{"formula": "alpha-gallium(III) nitride", "case": "Sc_Ga-Ca_Ga associate, charge 0, spin 1/2, about C1 symmetry, nucleus: Ga with 4 N at 1.92 to 1.96 Å, 1.96 Å from the atom with the most spin, the lower in isotropic coupling's size of 2 such", "xc": "PBEsol on HSE06 geometries", "CQ(⁶⁹Ga) [MHz]": 14.5, "site spin magnetisation (Voronoi-cell integration) [electrons]": -0.002}